Simulation summary

r2SCAN on r2SCAN+rVV10 geometries gives B_Al at the 180° (101̄0) domain wall in wurtzite AlN (zigzag IDB* model, biaxial basal strain Δa/a = +4%, one defect (q = 0) in each 94 Å² of wall) (remark: not checked against measurements) a defect–wall interaction energy, with attraction counted as positive of 0.057 eV and an abs(E_domain 1 − E_domain 2) of the defect of 0.000 eV.
PBE0-D3(BJ)//ωB97X-D3(BJ) gives the PbF⁺ + O + 2e⁻ channel in electron ionization of gaseous PbOF (remark: not checked against measurements) a thermochemical threshold E_th(0 K) of 10.25 eV.
LAK + Landauer transport predicts that Al substituting for Sc at the asymmetric 35.4° grain boundary (1 -4 1)/(-11 -4 5) (Σ27) in L12 Al3Sc (lowest-energy configuration found, 1.88 antisites/nm²) (remark: the same calculation in r2SCAN missed its lab check on pure metals' clean boundaries; includes any change in the boundary's own structure) has a ΔRA relative to the clean boundary of -0.064 fΩ m².
HSE predicts that an O atom (bonded to 3 Al at 1.76 to 1.88 Å; 4.9 Å into the amorphous Al2O3 from the interface) in a stack of Al₂O₃ on arsenic-terminated (001) In₀.₅Ga₀.₅As (remark: one small model of the interface; the alloy is an ordered stand-in) has an IAO atomic charge of oxygen in the electronic ground state of -0.91 e.
r2SCAN+rVV10 gives a free-standing (100) film of 6 cation layers cut from polar orthorhombic (Pca21) ZrO2 (polar axis c, 1×2 cell, bare, doped with 1 Sr for Zr and 1 O vacancy per 51 Å² cell, dopants in the middle layers) (remark: not checked against measurements; the doped film is only metastable) a dopant formation energy with rock-salt SrO as source and monoclinic ZrO₂ as sink of 1.330 eV per Sr and a doping-induced change in vacuum-level offset (absolute value) of 0.50 eV.
ωB97M-V/SMD//B3LYP-D4 gives dimer opening by HF₂⁻ in water at the Si-Si bond of SiF-Si (silicon cluster model: Si9 cage from Si(100), H-terminated) (with 3 extra explicit water molecules and 1 M etchant, via an associative route) (remark: this method missed its lab check) a gas-phase electronic contribution to the activation free energy at 25 °C of -76.1 kJ/mol, a continuum solvation contribution to the Gibbs energy of activation at 25 °C of 84.6 kJ/mol, a ΔZPE‡ at 25 °C of -4.5 kJ/mol, a thermal contribution to the activation enthalpy (excluding zero-point energy) at 25 °C of 0.6 kJ/mol and an activation entropy term −TΔS‡ at 25 °C of 53.5 kJ/mol.
ωB97X-D3(BJ) gives the gas-phase protolysis Ru(EtCp)(dmpd) + HCl → Ru(EtCp)Cl + Hdmpd (Hdmpd: 2,4-dimethyl-1,3-pentadiene, dmpd: 2,4-dimethylpentadienyl) an entropy change of the reaction at 298 K and 1 bar of 93.9 J/(mol K) and a ΔZPVE from reactants to products of 5.3 kJ/mol.
r2SCAN + Boltzmann transport with a constant mean free path gives SrCu₂Sn₂ (C2/m, monoclinic) (structure optimized with r2SCAN, axes chosen so that a > c > b) (remark: not checked against measurements) an orbital MR (B ⊥ I, Bλ = 100 T nm, three-axis average) of 1.2 %, an orbital MR (B ⊥ I, Bλ = 1000 T nm, three-axis average) of 35 %, a longitudinal orbital magnetoresistance Δρ/ρ at Bℓ = 100 T nm, averaged over three axes of 0.54 % and a longitudinal orbital magnetoresistance Δρ/ρ at Bℓ = 1000 T nm, averaged over three axes of 15 %.
r2SCAN+rVV10//rev-vdW-DF2 predicts that the step MoI* + H* ⟶ HI* + Mo* on the Mo(321) slab (remark: this method puts whole depositions too far uphill) has a ΔE_rxn (species adsorbed separately) of 2.85 eV.
ωB97M-V/SMD//B3LYP-D4 predicts that the second transition state in the aqueous cleavage of the Ti-N bond of Ti(OH)3-NHTi(OH)3 (a cluster model of the oxidised surface of a nitride of Ti) by oxalic acid (3 further explicit waters, etchant at 1 mol/L, a path on which the metal first binds the new group; at this point: Ti-O forms) has a bond order (Wiberg) of the Ti–N linkage to the departing fragment of 0.50, an IAO atomic charge at the Ti centre of 1.49 e, an intrinsic atomic orbital (IAO) charge of the departing nitrogen of -0.92 e and a Ti-O Wiberg bond order (forming bond) of 0.03.
transition-state theory with Eckart tunneling on CCSD(T)//ωB97X-D3(BJ) predicts that the bimolecular gas-phase exchange CrO₂Cl₂ + Al(CH₃)₃ → CrO₂(CH₃)Cl + Al(CH₃)₂Cl (remark: not checked against measurements; its basis overbinds saddles with such heavy atoms, so the barrier is probably too low) has a decadic logarithm of the reaction rate constant in cm³ per molecule per second at 100 °C in the high-pressure limit of -16.4, a decadic logarithm of the reaction rate constant in cm³ per molecule per second at 200 °C in the high-pressure limit of -16.2, a decadic logarithm of the reaction rate constant in cm³ per molecule per second at 300 °C in the high-pressure limit of -16.0 and a decadic logarithm of the reaction rate constant in cm³ per molecule per second at 400 °C in the high-pressure limit of -15.9.
ωB97M-V//ωB97X-D3(BJ) predicts that gaseous SnMe3(OPh) (name: trimethyl(phenoxo)tin) has a C(2p) character of the hole left by vertical ionisation of 73 %, an O(2p) character of the hole left by vertical ionisation of 24 % and an RMS radius of the orbital vacated by vertical ionization of 2.0 Å.
HSE06 on r2SCAN geometries gives a Ga atom (bonded to 5 O at 1.90 to 1.95 Å) in amorphous In-Ga-O with In:Ga = 1:5 (melt-quench model no. 1, without defects) (remark: such values missed their lab check; a learned potential made the glass) a nuclear quadrupole coupling constant C_Q of ⁷¹Ga of 14.2 MHz.
HSE06 on r2SCAN geometries gives a Zn atom (neighbours O at 1.89, 1.99, 2.06 and 2.09 Å; nearest metal In at 2.99 Å; 3.25 Å from the defect) at an O vacancy holding two H (charge +1; as two H on metals; the missing O was bonded to 2 In and 2 Zn; nearest metals Zn at 1.8 Å, Zn at 2.4 Å, In at 2.5 Å, In at 2.6 Å and Zn at 2.7 Å) in amorphous In-Zn oxide (In:Zn = 1:3) (remark: a learned potential made the glass; the structure isn't a minimum in HSE06; the isotropic part lacks core polarization; this form is never the stable one in HSE06) a ⁶⁷Zn isotropic hyperfine parameter A_iso of -5.8 MHz, a principal value of A(⁶⁷Zn) with the smallest magnitude of -5.4 MHz, an intermediate-magnitude principal component of the zinc-67 hyperfine interaction of -5.8 MHz and a principal value of A(⁶⁷Zn) with the largest magnitude of -6.3 MHz.
harmonic transition-state theory on rev-vdW-DF2 gives the CH₃C(O)CHC(O)CH₂O* + O* → CH₃C(O)CHC(O)CHO* + OH* step on the (111) surface of Cu (remark: this method missed its lab check on barriers) a log10 of the forward rate constant in s⁻¹ at 200 °C, per site at unit coverages of 6.6, a log10 of the forward rate constant in s⁻¹ at 300 °C, per site at unit coverages of 7.7, a log10 of the forward rate constant in s⁻¹ at 400 °C, per site at unit coverages of 8.5 and a log10(k_rev/s⁻¹) at 300 °C, per site at unit coverages of 5.2.
r²SCAN gives vacancy-mediated Pt diffusion in TiN (Fm3̄m, cubic) (substitutional on the N site, paired with V_N) a local magnetic moment on Pt in the most stable configuration of 0.0 Bohr magnetons, a defect relaxation volume in the ground state of 15.9 Å^3, a closest Pt-Ti contact in the lowest-energy structure of 2.36 Å and a closest Pt-N contact in the lowest-energy structure of 3.01 Å.
RPBE-D3(0) on r2SCAN+rVV10 geometries predicts that a free-standing h-BN monolayer with one B vacancy and one C atom on its surface (remark: barely checked against measurements) has an E_ads at the preferred site (vs. isolated atom, > 0 if bound) of 13.05 eV.
rev-vdW-DF2 on r2SCAN+rVV10 geometries predicts that one Mo atom adsorbed on 4% biaxially tensile-strained free-standing pristine monolayer 1H-WSe₂ (remark: the same calculation in r2SCAN+rVV10 missed its lab check) has a maximum binding energy over all sites, relative to the free atom (positive = bound) of 3.87 eV.
optB88-vdW//rev-vdW-DF2 gives the elementary step *RuI → *Ru + *I on Ru(0001) (remark: the same calculation in rev-vdW-DF2 missed its lab check; a pose with a barely broken bond is lower; an earlier saddle may be higher) a reaction barrier measured from the adsorbed reactant of 0.04 eV.
ωB97X-D3(BJ) predicts that gaseous RuH(CO)3⁺ (singlet, cation of: tricarbonylhydridoruthenium) has a Hirshfeld charge on Ru of 0.53 e, a Hirshfeld charge on H of 0.00 e, a min. signed Hirshfeld charge on one CO ligand of 0.13 e and a most positive Hirshfeld fragment charge of any coordinated CO of 0.17 e.
HISS predicts that a vacancy on the O sublattice in Si₂N₂O (Cmc2₁, orthorhombic) (spin state with total moment 0 μB for defect charge 0 and 1 μB for defect charge -1) (remark: such barriers missed their lab check, and real ones can be far lower) has a ΔE_b for electron capture, q = 0 (classical, from potential energy curves along the configuration coordinate) of 0.00 eV and an activation barrier for capture of an electron at charge 0, Marcus model of 0.00 eV.
r²SCAN predicts that an extra Bi atom in organosilicate glass (SiCOH) with CH₂ as a quarter of its bridges (mean over the most stable site of each cell) (remark: not checked against measurements; the glass is a bond-switching model) has a (2+/1+) level relative to the valence band maximum of 0.45 eV, a (1+/0) level relative to the valence band maximum of 1.89 eV and a (0/1-) level relative to the valence band maximum of 4.29 eV.
ωB97M-V/SMD//B3LYP-D4 gives aqueous Si-Br bond hydrolysis in the halogen-etched Si model cluster SiH(SiH₃)₂-Br (extra explicit H2O: 3, medium: pure water, mechanism: associative) (remark: this method missed its lab check) a ΔE_elec of the reactant complex vs. separated reactants of -25.4 kJ/mol, an electronic energy of the adduct intermediate relative to the separated reactants of -43.5 kJ/mol, an electronic energy ΔE_el of the second TS (H transfer with rupture of the Si–Br bond) referenced to the infinitely separated reactants of -35.6 kJ/mol and an electronic energy of the product complex relative to the isolated reactants of -53.4 kJ/mol.
B2GP-PLYP-D3(BJ)//ωB97X-D3(BJ) gives the gas-phase dissociative electron attachment e⁻ + SnH3(NEt2) → SnH2(NEt2) + H⁻ (remark: not checked against measurements) a thermochemical threshold E_th(0 K) of 2.41 eV.
B2GP-PLYP-D3(BJ)//ωB97X-D3(BJ) gives gaseous Ge(NHMe)(NEtMe) (name: (ethylmethylamido)(methylamido)germanium) (remark: not checked against measurements; the ion is at best metastable) an electron affinity (adiabatic) of -0.22 eV and an anion VDE of 0.31 eV.
r2SCAN+rVV10 predicts that Si(OEt)4 adsorbed on bare anatase TiO2(101) (coverage 0.52 per nm², intact) (remark: at best metastable, as a reacted form is lower in r2SCAN+rVV10) has a q_ads (Bader, net) of 0.09 e and a vacuum-level change caused by the adsorbate of -0.63 eV.
r²SCAN gives the 11 non-hydroxyl O atoms (those within 4 Å of the defect) at interstitial H (charge +1; as a hydroxyl; nearest metals Zn at 2.4 Å, Zn at 2.5 Å, In at 2.6 Å, Ga at 2.9 Å and In at 3.0 Å) in a-InGaZnO₄ (cooling rate 3 K/ps) (remark: not checked against measurements; a learned potential made the glass; includes a lasting rearrangement of the glass; without the cell's charged background, about 0.2 eV higher per unit of positive charge) an initial-state contribution to the mean oxygen 1s binding-energy shift from the same atoms in the absence of the defect of 0.15 eV.
rev-vdW-DF2 predicts that TiCl₄ on Si-terminated C54-TiSi₂(111) (remark: this method missed its lab check) has a surface binding energy of the adsorbate, E_b (negative if bound) of -0.77 eV and a formation energy relative to Ti(s), HCl(g) and H₂(g) of -5.57 eV.
r²SCAN gives an O vacancy with added N near the interface of SiO2 on Si0.5Ge0.5(001) strained to Si (0.3 Å into the Si0.5Ge0.5 from interface 1) (remark: one site in one model; not checked against measurements) a nitrogen binding energy (positive when bound, relative to the free atom) for a charge-conserving reaction at q = 0 of 5.88 eV, a binding energy relative to an isolated N atom (positive if bound) with the Fermi level at the valence band maximum of Si₀.₅Ge₀.₅ of 6.23 eV, an energy cost of removing the bound N as a free atom with E_F at mid-gap of Si₀.₅Ge₀.₅ of 6.44 eV and a binding energy relative to an isolated N atom with the Fermi level at the conduction band minimum of Si₀.₅Ge₀.₅ (positive = bound) of 6.65 eV.
PBE0-D3(BJ)//ωB97X-D3(BJ) gives gaseous IrO2F2⁻ (singlet, anion of: difluorodioxoiridium) a S–T gap E_triplet − E_singlet (without ZPVE) of 0.29 eV.
r2SCAN-D4//ωB97X-D3(BJ) gives the gas-phase dissociative ionization e⁻ + SnCl4(NCMe) → SnCl3(NCMe)⁺ + Cl + 2 e⁻ (NCMe: acetonitrile) (remark: not checked against measurements) a thermochemical threshold E_th(0 K) of 10.15 eV.
rev-vdW-DF2 gives the band of the bend of OH bonded to two Hf (the 2nd highest in wavenumber of 3 such; one mode per cell) at the reacting site after the step O-H* + SiMe3(NMe2) → O-SiMe3* + HNMe2 on hydroxylated (001) surface of monoclinic HfO₂ with 7.6 bridging OH groups per nm² (computational cell 1.1 nm² in area) (remark: such values missed their lab check in r2SCAN+rVV10; the product may have lower forms) a harmonic normal-mode frequency of 1121 cm-1.